ZrSi2 [Cmcm, no. 63], helium in an interstitial position (He_i), most favorable site, He coordination: 5 Si, reference state: He(g) by r²SCAN+rVV10 on rescaled r²SCAN geometries (remark: not checked against measurements) -> solution energy E_sol excluding zero-point energy 3.11 eV, dissolution energy with r2SCAN zero-point correction 3.23 eV
amorphous oxide with a metal composition of In:Ga:Zn = 4:1:1, 12 Zn atoms, quenched, defect-free, sample ID 5 by DFT (r2SCAN) (remark: not checked against measurements; a learned potential made the glass) -> standard deviation of per-atom Zn 1s binding-energy shifts in the initial-state approximation 0.21 eV, minimum initial-state Zn 1s binding energy shift relative to the mean -0.34 eV, highest Zn 1s binding energy shift from the atoms' average in the initial-state approximation 0.41 eV
4H-SiC, vanadium-for-silicon substitution adjacent to a sulfur-for-carbon substitution, 4H polytype, charge +1, spin 1, on the quasi-cubic site of C and the quasi-cubic site of Si, about C3v symmetry, nucleus: V with 4 C at 1.98 to 2.48 Å and 1 S at 2.31 Å, part of the defect and with the most spin by PBEsol on HSE06 geometries -> spin density integrated over the atom's Voronoi cell 1.557 electrons
HfB2 [P6/mmm, no. 191], chromium-for-hafnium substitution (Cr_Hf) by optB86b-vdW on r²SCAN geometries (remark: not checked against measurements; may not be converged with the cell's size) -> dissolution energy of Cr with elemental bulk Cr and Hf as reference states 3.30 eV
In on Hf's site near the interface of amorphous HfO2 on amorphous InGa3Zn2O8, 1.4 Å into the amorphous HfO2 from interface 2, at a site bonded to 6 O by hybrid DFT (HSE06) (remark: one site in one model) -> spin-only total magnetic moment of the supercell, charge state +1 0.00 μ_B, nearest-neighbor distance of the In atom, to O, charge state +1 2.091 angstrom, partial charge of the indium atom from intrinsic atomic orbitals, charge state +1 1.18 e
α-cristobalite SiO2(101) surface with 4.9 single silanol groups per nm², band of the bend of CH bonded to two C and Ru (the 7th highest in wavenumber of 8 such; one mode per cell) at the reacting site after the step Ru(chd)(CO)3 → Ru(chd)(CO)2* + CO (chd = 1,3-cyclohexadiene), lateral cell size 1.6 nm² by r²SCAN+rVV10 (remark: such values missed their lab check in r2SCAN+rVV10; the product may have lower forms) -> harmonic vibrational wavenumber ν̃ 926 cm⁻¹
transition state of the gas-phase oxygen transfer Rh(hfac)(CO)2 + N2O → RhO(hfac)(CO)2 + N2, triplet path; hfac: hexafluoroacetylacetonate by ωB97X-D3(BJ) -> magnitude of ν_imag 599 cm⁻¹, net charge of the first reactant fragment from Hirshfeld population analysis 0.35 e, excess of spin-up over spin-down electrons on the first reactant's atoms 0.73
bare rutile SnO2(110), ordered monolayer of the thiol C7H8S (R-SH → RS* + H*, R = benzyl, H* on a surface anion), Γ = 2.33 molecules nm⁻², 1/cell by BEEF-vdW on rev-vdW-DF2 geometries (remark: this kind of calculation missed its lab check; sensitive to the slab's thickness; such changes were mostly too negative) -> ΔΦ (vacuum level shift, no band bending) -0.88 eV
amorphous oxide with a metal composition of In:Ga:Zn = 1:3:2, O atom (bonded to 1 Ga and 2 Zn; 3.21 Å from the defect) at an O vacancy (charge +2; the missing O was bonded to 3 Ga; nearest metals Ga at 1.9 Å, Ga at 2.1 Å, Ga at 2.4 Å, Ga at 3.3 Å and Ga at 3.3 Å) by DFT (r2SCAN) (remark: such values missed their lab check; a learned potential made the glass; includes a lasting rearrangement of the glass) -> ¹⁷O NMR quadrupolar coupling parameter C_Q 4.84 MHz, quadrupolar asymmetry parameter ηQ 0.66
clean TiN(100), F atom (bonded to Ti of the surface; one of 3 alike) of reacted SF4 (split into FS (on Ti) and 3 × F (on Ti)), surface coverage 0.86 nm⁻² by r²SCAN ΔSCF on r²SCAN+rVV10 geometries (remark: not checked against measurements; other products may be lower) -> ΔEB(F 1s) + Φ(adsorbate-free surface), relative to the average over 4 F bonded to S in gaseous SF4 -7.35 eV, initial-state part of the F 1s shift (relative to F bonded to S in gaseous SF4, a mean over 4 such atoms, after adding the adsorbate-free surface's work function) -4.07 eV, final-state (screening) part of the F 1s shift (relative to F bonded to S in gaseous SF4, a mean over 4 such atoms, after adding the adsorbate-free surface's work function) -3.28 eV
the reaction Cu(CH3N(CH3)CH2C(CH3)O)* → Cu* + CH3N(CH3)CH2C(CH3)O* on Al/Cu-terminated θ-CuAl2(101) by harmonic transition-state theory on r²SCAN+rVV10//rev-vdW-DF2 (remark: the same calculation in rev-vdW-DF2 missed its lab check on barriers; the saddle has no imaginary mode on a rigid slab; the barrier may be too low, as DFT didn't follow the whole path; an earlier saddle may be higher) -> log10(k1/s⁻¹), forward step, T = 200 °C 7.4, log10(k1/s⁻¹), forward step, T = 300 °C 8.3, log10(k1/s⁻¹), forward step, T = 400 °C 8.9, log10(k_rev/s⁻¹) at 300 °C, per site at unit coverages 5.1
the aqueous cleavage of the In-O bond of In(OH)2(H2O)-OSn(OH)3 (a cluster model of an oxide of In, Ga, Zn or Sn, such as IGZO or ITO) by HF2⁻, 3 further explicit waters, etchant at 1 mol/L, a path on which the metal first binds the new group by r²SCAN-D4/SMD//B3LYP-D4 (remark: this method missed its lab check; the change with temperature is unreliable; the metal has fewer neighbors than in many solids, so may react far more easily than its film; the metal may hold too few waters; ωB97M-V's barriers on metals are below measured ones; forms with a further bridge, which can be much lower, were left out) -> log10 of the per-bond transition state theory rate in s⁻¹ at 80 °C in 1 M etchant 5.1